Cd6STe5 [P3m1] / MACE-MPA-0 (machine-learned potential) / ΔHf: -0.5 eV/atom